Computed values

Compound; Symmetry; System; Theory; Calculated E_g [eV]
ordered Al0.5Ga0.5; R-3m, rhombohedral; -1.5% biaxial strain in the (0001) plane; LDA; 0.00
TaW4MoAs6; P3m1, trigonal; -; PBEsol; 0.00